Calculated properties

formula  space group  case  theory  remark  result
anatase (titania)  -  substitutional Fe impurity at the Ti site (Fe_Ti), total magnetic moment 5 μB for q = -1 and 4 μB for q = -2  HISS  such values missed their lab check  E_opt (vertical), electron photoionization to the conduction band from charge -2 1.34 eV
alpha-quartz silicon dioxide  #154  Li interstitial complexed with a substitutional N impurity at the O site (Li_i–N_O), total magnetic moment 1 μB for q = -1 and 0 μB for q = -2, metastable configuration at q = -1  r2SCAN  one charge is never the lowest (negative U); the pair isn't bound at some charges; such energies were too low in their lab check  E_opt (vertical), electron photoionization to the conduction band from charge -2 2.74 eV; photon energy of vertical emission on hole capture at charge -2, if radiative 3.86 eV
hexagonal La2O3  P-3m1  C on O's site, net spin 1 μB at charge +1 and 2 μB at charge 0, in a metastable form at charge 0  r2SCAN  one charge is never the lowest (negative U); such energies were too low in their lab check  E_opt (vertical), electron photoionization to the conduction band from charge 0 1.62 eV
β-gallia  -  substitutional P impurity at the O site (P_O), on O bonded to 4 Ga at 2.01 Å on average, magnetization 0 μB per cell at charge +5 and 1 μB per cell at charge +4  HSE06  it has rearranged away from the named sites; the same atoms are lower as another defect; one charge is never the lowest (negative U); an unsure charge correction; such energies were too low in their lab check  E_opt (vertical), electron photoionization to the conduction band from charge +4 3.67 eV
monoclinic hafnium dioxide  #14  substitutional Lu impurity at the Hf site complexed with a substitutional F impurity at the O site (Lu_Hf–F_O), on O bonded to 3 Hf at 2.08 Å on average, magnetization 1 μB per cell at charge +1 and 0 μB per cell at charge 0  HSE06  the host also self-traps holes; such energies were too low in their lab check  vertical valence-band-to-defect transition energy, initial charge +1 1.55 eV
m-zirconium oxide  -  O self-interstitial (O_i), total magnetic moment 0 μB for q = +2 and 1 μB for q = +1  r2SCAN  one charge is never the lowest (negative U); the host also self-traps holes; such energies were too low in their lab check  vertical valence-band-to-defect transition energy, initial charge +2 3.47 eV
w-aluminium nitride  -  substitutional Co impurity at the Al site (Co_Al), total magnetic moment 3 μB for q = -1 and 2 μB for q = -2  HSE06  such energies were too low in their lab check  E_opt (vertical), electron photoionization to the conduction band from charge -2 0.74 eV; photon energy of vertical emission on hole capture at charge -2, if radiative 4.85 eV
cubic Y2O3  Ia-3  F on O's site, net spin 0 μB at charge +1 and 1 μB at charge 0  r2SCAN  such energies were too low in their lab check  E_opt (vertical), electron photoionization to the conduction band from charge 0 1.69 eV
α-Al2O3  R-3c  Te on O's site, net spin 0 μB at charge 0 and 1 μB at charge -1  HSE06  one charge is never the lowest (negative U); such energies were too low in their lab check  E_opt (vertical), electron photoionization to the conduction band from charge -1 2.77 eV; photon energy of vertical emission on hole capture at charge -1, if radiative 5.35 eV
ordered Hf0.5Zr0.5O2  #7  N interstitial (N_i), total magnetic moment 0 μB for q = -1 and 1 μB for q = -2  HSE06  one charge is never the lowest (negative U); such energies were too low in their lab check  E_opt (vertical), electron photoionization to the conduction band from charge -2 4.38 eV
rutile SnO2  P42/mnm  N on O's site, net spin 1 μB at charge 0 and 0 μB at charge -1  r2SCAN  such energies were too low in their lab check  E_opt (vertical), electron photoionization to the conduction band from charge -1 1.08 eV; photon energy of vertical emission on hole capture at charge -1, if radiative 0.70 eV